First-principles data

* LaSc2MgPd4 [R-3m]: DFT-r2SCAN interband ε2 (3 eV) 8.5, interband ε2 (5 eV) 8.3
* TaNb2B4 (tantalum niobium boride) [Immm]: DFT-r2SCAN interband ε2 (0.5 eV) 60, interband ε2 (0.75 eV) 45, interband ε2 (1 eV) 32, interband ε2 (1.25 eV) 22, interband ε2 (1.5 eV) 21, interband ε2 (2 eV) 18
* Ni6AuZnN2 (nickel gold zinc nitride) [Fm-3m]: DFT-r2SCAN interband ε2 (0.5 eV) 67, interband ε2 (0.75 eV) 41, interband ε2 (1 eV) 16, interband ε2 (1.25 eV) 14, interband ε2 (1.5 eV) 12, interband ε2 (2 eV) 7.6
* Ba2NdIrO6 (barium neodymium iridium oxide) [Fm-3m]: DFT-r2SCAN interband ε2 (3 eV) 2.4, interband ε2 (5 eV) 0.74
* Ni7GeP2 [I4/mmm]: DFT-r2SCAN interband ε2 (3 eV) 8.0, interband ε2 (5 eV) 7.4
* intermetallic VMo5Cr4 [P4/mmm]: DFT-r2SCAN interband ε2 (0.5 eV) 39, interband ε2 (0.75 eV) 39, interband ε2 (1 eV) 59, interband ε2 (1.25 eV) 45, interband ε2 (1.5 eV) 38, interband ε2 (2 eV) 34
* intermetallic TmIn [Pm-3m]: DFT-r2SCAN interband ε2 (3 eV) 12, interband ε2 (5 eV) 3.6
* BaIn [Cmmm]: DFT-r2SCAN interband ε2 (0.5 eV) 32, interband ε2 (0.75 eV) 24, interband ε2 (1 eV) 22, interband ε2 (1.25 eV) 21, interband ε2 (1.5 eV) 20, interband ε2 (2 eV) 15
* AgBi2PtO6 (silver bismuth platinum oxide) [R3]: DFT-r2SCAN interband ε2 (3 eV) 4.3, interband ε2 (5 eV) 5.8
* ScNi2Si (scandium nickel silicide) [P63/mmc]: DFT-r2SCAN interband ε2 (3 eV) 10, interband ε2 (5 eV) 8.9
* CuGa2Te4 (copper gallium telluride) [P-42m]: r2SCAN+rVV10 interband ε2 (3 eV) 7.0, interband ε2 (5 eV) 11
* intermetallic UNi4In [F-43m]: DFT-r2SCAN interband ε2 (0.5 eV) 76, interband ε2 (0.75 eV) 46, interband ε2 (1 eV) 36, interband ε2 (1.25 eV) 32, interband ε2 (1.5 eV) 28, interband ε2 (2 eV) 20
* intermetallic La3Ni4Al4 [I-43m]: DFT-r2SCAN interband ε2 (3 eV) 14, interband ε2 (5 eV) 7.1
* intermetallic AuGa [Cmcm]: DFT-r2SCAN interband ε2 (3 eV) 17, interband ε2 (5 eV) 5.2
* Pd5AlP (palladium aluminum phosphide) [P4/mmm]: DFT-r2SCAN interband ε2 (3 eV) 11, interband ε2 (5 eV) 4.8
* intermetallic MgAgGa14 [P4/mmm]: DFT-r2SCAN interband ε2 (0.5 eV) 256, interband ε2 (0.75 eV) 182, interband ε2 (1 eV) 119, interband ε2 (1.25 eV) 79, interband ε2 (1.5 eV) 45, interband ε2 (2 eV) 19